Crystal	Space group	System	Method	Result
hafnium germanate (HfGeO4)	Cmmm, #65	biaxially strained by -2.4% in the (010) plane	HSE06@PBE	calculated band gap 3.80 eV
CoNiAl2	P4/mmm	at 4.5 GPa	rSCAN	volume 11.2 Å³/atom